According to PBE0-D3(BJ)//ωB97X-D3(BJ), the gas-phase reaction e + SiHCl₂I → SiHCl₂ + I⁺ + 2e (remark: not checked against measurements) has a thermochemical threshold energy at 0 K of 13.47 eV.
According to r2SCAN with half a core hole, an O atom (neighbours Zn at 2.02 Å (which has 4 O), In at 2.04 Å (5 O), Zn at 2.11 Å (5 O), In at 2.12 Å (6 O)) in In-Ga-Zn oxide (amorphous, 4:2:3 metal atomic ratio) (undefected host, quenched structure no. 1, broadening width 1 eV, energies corrected to reproduce the experimental peak in ZnO) (remark: such values missed their lab check; a learned potential made the glass) has a peak energy of the O K-edge absorption (5th of 5 peaks) of 546.4 eV.
According to DD-RSH-CAM, Br on Se's site in GeAsSe (space group Pnna) (remark: this method missed its lab check) has a transition level above valence band (+1/-1) of 1.68 eV and a transition level below conduction band (+1/-1) of 0.80 eV.
According to CCSD(T)//ωB97X-D3(BJ), gaseous LaF2 (name: lanthanum difluoride) has a vertical ionization energy of 5.80 eV and an adiabatic ionization energy of 5.63 eV.
According to PBEsol + harmonic transition-state theory on rescaled r2SCAN geometries and vibrations, Ar interstitial migration in scandium trialuminide (space group Pm3̄m, #221) (in its equilibrium configuration Ar kicks out a host Al atom and occupies its site) (remark: not checked against measurements; the small cell strains the interstitial, raising its energy; most of the impurity would be trapped at vacancies, so a measured diffusivity would be lower) has a log10 of the diffusivity in m²/s (100 °C) of -26.7, a log10 of the diffusivity in m²/s (400 °C) of -17.9, a log10 of the diffusivity in m²/s (800 °C) of -13.9, an activation energy of diffusion (Arrhenius slope at 400 °C) of 1.46 eV and a log10 of the diffusion prefactor D0 in m²/s (400 °C) of -7.0.
According to r2SCAN-D4//ωB97X-D3(BJ), the gas-phase dissociative electron attachment e⁻ + Si(O)HMe → Si(O)Me + H⁻ (remark: not checked against measurements) has a thermochemical threshold energy at 0 K of 2.72 eV.
At the DD-PBE0 on r2SCAN geometries level, an Rh-atom interstitial in amorphous SiCN:H film material with hydrogen concentration of 39 at.% (charge state +1, EF at midgap, averaged over the lowest-energy site of each cell) (remark: not checked against measurements; the glass is a bond-switching model; the glass settled further in some cells) shows a solution energy (against a free Rh atom) of -2.74 eV.
According to transition-state theory on r2SCAN+rVV10, bis(ethylbenzene)molybdenum adsorbed on a full inhibitor layer of pyridine (bound by pyridine → C5H4N* + ½ H2; 4.5 per nm²) on bare TiN(100) (1.78 nm² cell, gas at 10 Pa) (remark: not checked against measurements; a structure isn't fully relaxed; its electronic state is in doubt; with estimated vibrations) has a log10 of the equilibrium fractional coverage by the intact molecule, ignoring reactions (250 °C) of -8.7.